DFT results

| Crystal | Symmetry | Functional | Energy relative to the composition-weighted average of Li4Cl3Br and Li4Cl3I in their R-3m forms [meV per atom] |
|---|---|---|---|
| monoclinic Li12Cl9IBr2 | C2/m | PBE+D3(BJ) | 1.481 |